DFT results

Formula	System	Method	Remark	Result
amorphous-phase LaAlO3	reaction Al-O + H2 → Al-H + H-O of one molecule with one Al-O bond, lowest found in a search over such bonds	rev-vdW-DF2 on r2SCAN+rVV10 geometries	barely checked against measurements; a learned potential made the glass; probably about 0.2 eV too low, to judge by coupled cluster on molecules; the search is unsure in glasses with a metal; the molecule may have easier ways to react; the attacked bond doesn't fully break	energy of the transition state with respect to the separated reactants (free molecule and glass) 0.99 eV
carbon-doped oxide (SiCOH) with one CH3 per Si (amorphous Si22C22O33H66 model)	reaction Si-O + H2S → Si-SH + H-O of one molecule with one Si-O bond, mean over 3 typical bonds	r2SCAN on r2SCAN+rVV10 geometries	barely checked against measurements; the glass is a bond-switching model; probably about 0.2 eV too low, to judge by coupled cluster on molecules; at some sites a higher saddle may lie on the way	energy of the transition state with respect to the separated reactants (free molecule and glass) 2.05 eV; activation energy Ea from the lowest-energy pre-reaction state at the bond 2.06 eV
amorphous SiO2 with 4.1 F per nm²	etch step (*O)3SiF + Cl(g) → (*O)2SiClF + *O• (Cl• breaking the Si-O back bond, from the Si side), at a site where one Si atom starts bonded to F at 1.56, O at 1.61, O at 1.62, O at 1.63 Å, 1.45 nm² cell	RPBE//r2SCAN+rVV10	r2SCAN+rVV10 missed its lab check on barriers; one patch of a glass that a learned potential made; one site of one small amorphous model; semilocal DFT tends to lower or remove radicals' barriers; the surface is metastable, as it has a lower form; without the halogen atom's spin-orbit coupling	transition state energy with respect to the separated reactants 1.01 eV
amorphous-phase InGaZnO4	reaction Zn-O + H2S → Zn-SH + H-O of one molecule with one Zn-O bond, lowest found in a search over such bonds	r2SCAN+rVV10	barely checked against measurements; a learned potential made the glass; probably about 0.2 eV too low, to judge by coupled cluster on molecules; the search is unsure in glasses with a metal; the molecule may have easier ways to react; the attacked bond doesn't fully break	energy of the transition state with respect to the separated reactants (free molecule and glass) 1.16 eV
a-SiOCN containing 11 at.% H (Si40O40N18C10H14 cell)	reaction Si-N + H2S → Si-SH + H-N of one molecule with one Si-N bond, at one 1.74 Å bond picked as typical, with the attacked Si bonded to 3 O and 1 N, and the leaving N to 1 H and 2 Si at angles of 107° and 139° to the bond	r2SCAN+rVV10	barely checked against measurements; the glass is a bond-switching model; probably about 0.2 eV too low, to judge by coupled cluster on molecules; the attacked bond doesn't fully break	energy of the transition state with respect to the separated reactants (free molecule and glass) 2.19 eV; activation energy Ea from the lowest-energy pre-reaction state at the bond 2.62 eV
amorphous-phase ZrO2	reaction Zr-O + H2S → Zr-SH + H-O of one molecule with one Zr-O bond, at one 1.96 Å bond picked for a low product, with the attacked Zr bonded to 6 O, and the leaving O to 2 Zr at an angle of 146° to the bond	PBE0-D3(BJ) on r2SCAN+rVV10 geometries	barely checked against measurements; a learned potential made the glass; other bonds change too; probably about 0.2 eV too low, to judge by coupled cluster on molecules; the search is unsure in glasses with a metal	energy of the transition state with respect to the separated reactants (free molecule and glass) 1.26 eV; activation energy Ea from the lowest-energy pre-reaction state at the bond 0.62 eV
amorphous TiSi2O6	reaction Ti-O + NH3 → Ti-NH2 + H-O of one molecule with one Ti-O bond, mean over 3 typical bonds	PBE0-D3(BJ) on r2SCAN+rVV10 geometries	barely checked against measurements; a learned potential made the glass; probably about 0.2 eV too low, to judge by coupled cluster on molecules; the search is unsure in glasses with a metal; at some sites the attacked bond doesn't fully break; at some sites a higher saddle may lie on the way	energy of the transition state with respect to the separated reactants (free molecule and glass) 1.02 eV
amorphous-phase SrTiO3	reaction Ti-O + H2 → Ti-H + H-O of one molecule with one Ti-O bond, at one 1.74 Å bond picked as typical, with the attacked Ti bonded to 5 O, and the leaving O to 1 Ti and 3 Sr at angles of 111°, 127° and 142° to the bond	rev-vdW-DF2 on r2SCAN+rVV10 geometries	barely checked against measurements; a learned potential made the glass; other bonds change too; probably about 0.2 eV too low, to judge by coupled cluster on molecules; the search is unsure in glasses with a metal; reducing the cations instead may be far more favourable; the attacked bond doesn't fully break	energy of the transition state with respect to the separated reactants (free molecule and glass) 1.68 eV
Si40C44H60 model of a-SiC:H at 42 at% H	reaction Si-Si + H2S → Si-SH + H-Si of one molecule with one Si-Si bond, at one 2.39 Å bond picked as typical, with the attacked Si bonded to 1 H, 2 C and 1 Si, and the leaving Si to 2 C and 2 Si at angles of 95°, 115° and 130° to the bond	r2SCAN+rVV10	barely checked against measurements; the glass is a bond-switching model; other bonds change too; probably about 0.2 eV too low, to judge by coupled cluster on molecules	energy of the transition state with respect to the separated reactants (free molecule and glass) 2.94 eV; activation energy Ea from the lowest-energy pre-reaction state at the bond 2.61 eV
amorphous Na2Si2O5	reaction Si-O + HF → Si-F + H-O of one molecule with one Si-O bond, at one 1.57 Å bond picked for a low transition state, with the attacked Si bonded to 4 O, and the leaving O to 1 Si and 3 Na at angles of 94°, 99° and 127° to the bond	r2SCAN+rVV10	barely checked against measurements; a learned potential made the glass; other bonds change too; probably about 0.2 eV too low, to judge by coupled cluster on molecules; the search is unsure in glasses with a metal; the attacked bond doesn't fully break; a higher saddle may lie on the way	energy of the transition state with respect to the separated reactants (free molecule and glass) -0.78 eV
amorphous-phase As2Se3	reaction Se-Se + H2O → Se-OH + H-Se of one molecule with one Se-Se bond, at one 2.36 Å bond picked as typical, with the attacked Se bonded to 1 Se and 1 As, and the leaving Se to 1 Se and 1 As at an angle of 108° to the bond	rev-vdW-DF2 on r2SCAN+rVV10 geometries	barely checked against measurements; a learned potential made the glass; probably about 0.2 eV too low, to judge by coupled cluster on molecules; the highest of 2 saddles	energy of the transition state with respect to the separated reactants (free molecule and glass) 1.94 eV; activation energy Ea from the lowest-energy pre-reaction state at the bond 2.30 eV
adsorbate-free wurtzite ZnO(10-10)	ligand transfer O* + BF3 → O-BF2* + F*, which hands F to a top Zn atom (originally bonded to 3 O), 1.34 nm² cell	rev-vdW-DF2//r2SCAN+rVV10	not checked against measurements; a higher saddle may lie on the way; the saddle covers only a later part of the step	transition state energy with respect to the separated reactants -1.11 eV
amorphous-phase GeSe2	reaction Ge-Se + H2O → Ge-OH + H-Se of one molecule with one Ge-Se bond, mean over 3 typical bonds	r2SCAN on r2SCAN+rVV10 geometries	barely checked against measurements; a learned potential made the glass; probably about 0.2 eV too low, to judge by coupled cluster on molecules; at some sites a higher saddle may lie on the way	energy of the transition state with respect to the separated reactants (free molecule and glass) 1.14 eV; activation energy Ea from the lowest-energy pre-reaction state at the bond 1.39 eV
amorphous-phase GeS2	reaction Ge-S + H2S → Ge-SH + H-S of one molecule with one Ge-S bond, at one 2.42 Å bond picked for a low product, with the attacked Ge bonded to 2 S, and the leaving S to 2 Ge at an angle of 89° to the bond	r2SCAN on r2SCAN+rVV10 geometries	barely checked against measurements; a learned potential made the glass; probably about 0.2 eV too low, to judge by coupled cluster on molecules; leaves out any barrier to the bond's final parting	energy of the transition state with respect to the separated reactants (free molecule and glass) 1.15 eV; activation energy Ea from the lowest-energy pre-reaction state at the bond 0.45 eV
amorphous-phase HfO2	reaction Hf-O + H2S → Hf-SH + H-O of one molecule with one Hf-O bond, at one 2.12 Å bond picked for a low transition state, with the attacked Hf bonded to 7 O, and the leaving O to 3 Hf at angles of 103° and 141° to the bond	r2SCAN+rVV10	barely checked against measurements; a learned potential made the glass; other bonds change too; probably about 0.2 eV too low, to judge by coupled cluster on molecules; the search is unsure in glasses with a metal; the attacked bond doesn't fully break; a higher saddle may lie on the way	energy of the transition state with respect to the separated reactants (free molecule and glass) 1.21 eV; activation energy Ea from the lowest-energy pre-reaction state at the bond 0.88 eV
amorphous hydrogenated silicon with 10 at.% hydrogen content (simulated as H12Si108)	reaction Si-Si + H2S → Si-SH + H-Si of one molecule with one Si-Si bond, at one 2.29 Å bond picked as typical, with the attacked Si bonded to 1 H and 3 Si, and the leaving Si to 4 Si at angles of 103°, 113° and 123° to the bond	r2SCAN on r2SCAN+rVV10 geometries	barely checked against measurements; a learned potential made the glass; some cells of the glass have a lower form; probably about 0.2 eV too low, to judge by coupled cluster on molecules; the attacked bond doesn't fully break	energy of the transition state with respect to the separated reactants (free molecule and glass) 2.09 eV
Si28B6P4O75 glass (a borophosphosilicate with Si, B and P in the atomic proportions 14:3:2)	reaction B-O + H2S → B-SH + H-O of one molecule with one B-O bond, at one 1.37 Å bond picked for a low transition state, with the attacked B bonded to 3 O, and the leaving O to 1 B and 1 Si at an angle of 127° to the bond	rev-vdW-DF2 on r2SCAN+rVV10 geometries	barely checked against measurements; the glass is a bond-switching model; probably about 0.2 eV too low, to judge by coupled cluster on molecules	energy of the transition state with respect to the separated reactants (free molecule and glass) 1.02 eV; activation energy Ea from the lowest-energy pre-reaction state at the bond 1.10 eV
amorphous-phase Y2Si2O7	reaction Si-O + NH3 → Si-NH2 + H-O of one molecule with one Si-O bond, at one 1.67 Å bond picked as typical, with the attacked Si bonded to 4 O, and the leaving O to 2 Si at an angle of 123° to the bond	rev-vdW-DF2 on r2SCAN+rVV10 geometries	barely checked against measurements; a learned potential made the glass; other bonds change too; probably about 0.2 eV too low, to judge by coupled cluster on molecules; the search is unsure in glasses with a metal	energy of the transition state with respect to the separated reactants (free molecule and glass) 2.61 eV
β-Si3N4(0001) with 6.0 × 10¹⁴ NH2/cm² and 6.0 × 10¹⁴ NH/cm²	etch step (*N)2(*NH)Si(OH) + HCl(g) → (*N)2(*NH)SiCl + H2O(g) (HCl replacing OH), 1.50 nm² cell	HSE06-D3(BJ)//r2SCAN+rVV10	r2SCAN+rVV10 missed its lab check on barriers; a higher saddle may lie on the way	TS energy relative to isolated reactants 1.44 eV; reverse barrier from the adsorbed products 1.67 eV
Si30C10O55H30 model of organosilicate glass (SiCOH) with a methyl-to-silicon ratio of 1:3	reaction Si-O + CH3OH → Si-OCH3 + H-O of one molecule with one Si-O bond, at one 1.63 Å bond picked for a low transition state, with the attacked Si bonded to 4 O, and the leaving O to 2 Si at an angle of 126° to the bond	PBE0-D3(BJ) on r2SCAN+rVV10 geometries	barely checked against measurements; the glass is a bond-switching model; probably about 0.2 eV too low, to judge by coupled cluster on molecules	energy of the transition state with respect to the separated reactants (free molecule and glass) 0.33 eV; activation energy Ea from the lowest-energy pre-reaction state at the bond 0.91 eV
amorphous-phase TeO2	reaction Te-O + H2O → Te-OH + H-O of one molecule with one Te-O bond, at one 1.86 Å bond picked as typical, with the attacked Te bonded to 4 O, and the leaving O to 2 Te at an angle of 156° to the bond	r2SCAN on r2SCAN+rVV10 geometries	barely checked against measurements; a learned potential made the glass; other bonds change too; probably about 0.2 eV too low, to judge by coupled cluster on molecules	energy of the transition state with respect to the separated reactants (free molecule and glass) 1.51 eV; activation energy Ea from the lowest-energy pre-reaction state at the bond 1.70 eV
amorphous-phase Si2N2O	reaction Si-O + H2S → Si-SH + H-O of one molecule with one Si-O bond, at one 1.61 Å bond picked as typical, with the attacked Si bonded to 1 O and 3 N, and the leaving O to 2 Si at an angle of 163° to the bond	r2SCAN+rVV10	barely checked against measurements; a learned potential made the glass; other bonds change too; probably about 0.2 eV too low, to judge by coupled cluster on molecules; the highest of 2 saddles; a higher saddle may lie on the way	energy of the transition state with respect to the separated reactants (free molecule and glass) 3.45 eV
(2×1)-reconstructed Si(100) carrying one Cl on every dimer atom	etch step (*Ge)(*Si)(*SiCl)SiCl + Cl(g) → (*Si)(*SiCl)SiCl2 + *Ge• (Cl• breaking the Si-Ge back bond, from the Si side; Ge in place of one of the site's Si neighbours), 1.18 nm² cell	r2SCAN+rVV10	this method missed its lab check on barriers; its electronic state is in doubt; other bonds change too; semilocal DFT tends to lower or remove radicals' barriers; the etchant has already bound at the start; the path was followed in a higher electronic state; the saddle may be that of another motion; without the halogen atom's spin-orbit coupling	transition state energy with respect to the separated reactants -0.18 eV
amorphous MgSiO3	reaction Si-O + H2 → Si-H + H-O of one molecule with one Si-O bond, mean over 3 typical bonds	r2SCAN+rVV10	barely checked against measurements; a learned potential made the glass; probably about 0.2 eV too low, to judge by coupled cluster on molecules; the search is unsure in glasses with a metal; at some sites a higher saddle may lie on the way	energy of the transition state with respect to the separated reactants (free molecule and glass) 2.50 eV